First-principles data

## α-SrAl2O4
DFT-r2SCAN results
elastic constant (C46): 2.6 GPa

## ZnBeS2 (Cm, No. 8)
DFT-r2SCAN results
elastic constant (C46): 12.2 GPa

## lecontite (NH4NaSO4·2H2O)
r²SCAN+rVV10 and r²SCAN results
elastic constant (C44): 9.5 GPa
elastic constant (C55): 7.1 GPa
elastic constant (C66): 9.5 GPa

## Cd3TeS2 (Fdd2, No. 43)
r²SCAN+rVV10 and r²SCAN results
elastic constant (C11): 79.0 GPa
elastic constant (C12): 35.2 GPa
elastic constant (C13): 49.4 GPa
elastic constant (C22): 80.1 GPa
elastic constant (C23): 49.3 GPa
elastic constant (C33): 65.9 GPa

## SrCa2(TeO3)3 (P2_1, No. 4)
DFT-r2SCAN results
elastic constant (C46): -2.2 GPa

## Sr4Al6O12Te (I-43m)
DFT-r2SCAN results
elastic constant (C11): 123 GPa
elastic constant (C12): 70.2 GPa
elastic constant (C44): 49.6 GPa

## NaZn(CO3)(OH) (Pc, No. 7)
DFT-r2SCAN results
elastic constant (C46): 7.3 GPa

## MgNb3O8 (Cm, No. 8)
PBEsol+U results
elastic constant (C44): 28.5 GPa
elastic constant (C55): 37.6 GPa
elastic constant (C66): 39.3 GPa
elastic constant (C15): 0.8 GPa
elastic constant (C25): -1.1 GPa
elastic constant (C35): 11.8 GPa

## NaGdCoWO6 (P2_1, No. 4)
r²SCAN+U and HSE06 results
elastic constant (C44): 69.5 GPa
elastic constant (C55): 65.4 GPa
elastic constant (C66): 64.7 GPa
elastic constant (C15): 4.9 GPa
elastic constant (C25): -2.5 GPa
elastic constant (C35): 9.2 GPa

## Hg2GeSe4 (I-4, No. 82)
r²SCAN+rVV10 and r²SCAN results
elastic constant (C16): 3.2 GPa

## TlZnPO4 (P2_1, No. 4)
DFT-r2SCAN results
elastic constant (C11): 67.9 GPa
elastic constant (C12): 35.6 GPa
elastic constant (C13): 39.4 GPa
elastic constant (C22): 93.9 GPa
elastic constant (C23): 35.3 GPa
elastic constant (C33): 51.9 GPa

## NaGe2N3 (Cmc21)
DFT-r2SCAN results
elastic constant (C44): 102 GPa
elastic constant (C55): 68.6 GPa
elastic constant (C66): 65.6 GPa

## hemimorphite (Zn4Si2O7(OH)2·H2O)
DFT-r2SCAN results
elastic constant (C44): 16.5 GPa
elastic constant (C55): 29.5 GPa
elastic constant (C66): 21.9 GPa

## InSbS (Cm)
r²SCAN+rVV10 and r²SCAN results
elastic constant (C46): 7.4 GPa

## SrAg2GeS4 (I222)
DFT-r2SCAN results
elastic constant (C11): 110 GPa
elastic constant (C12): 46.0 GPa
elastic constant (C13): 38.0 GPa
elastic constant (C22): 57.6 GPa
elastic constant (C23): 32.2 GPa
elastic constant (C33): 58.3 GPa

## Sr2GeO4 (Pna2_1, No. 33)
DFT-r2SCAN results
elastic constant (C44): 44.1 GPa
elastic constant (C55): 35.2 GPa
elastic constant (C66): 45.8 GPa